Computed values

| Crystal | System | Functional | Remark | Result |
|---|---|---|---|---|
| substrate-free Hf0.5Zr0.5O2 film 8 cation layers thick, cut parallel to the (112) plane of the tetragonal P42/nmc crystal | clean film at a biaxial strain of -1.5%, Hf planes alternating with Zr planes, indexed to a 3.6 × 3.6 × 5.2 Å bulk cell | r²SCAN+rVV10 | not checked against measurements | average nearest-neighbour bond length in cation plane 7 starting from the higher-vacuum-level face 2.109 Å; average nearest-neighbour bond length in cation plane 8 starting from the higher-vacuum-level face 2.091 Å |
| a free-standing (111) film of 8 cation layers cut from rhombohedral (R3) HfO2 | indexed on a 5.1 × 5.1 × 5.1 Å cell, bare, faces named by its polarization as cut | r²SCAN+rVV10 | not checked against measurements; the film left that phase as it relaxed, and what it became depends on the search | avg. bond length (cation layer no. 7 from the +P surface) 2.117 Å; avg. bond length (cation layer no. 8 from the +P surface) 2.101 Å |
| polar o-phase (Pca21) ZrO2 (101) film with 8 layers of metal ions and vacuum on both sides | polarized along c, with Cl⁻ and H⁺ adsorbed on the positive and negative surfaces respectively, each at a coverage of 1 per 37 Å² | r²SCAN+rVV10 | not checked against measurements | avg. bond length (cation layer no. 7 from the +P surface) 2.140 Å; avg. bond length (cation layer no. 8 from the +P surface) 2.078 Å |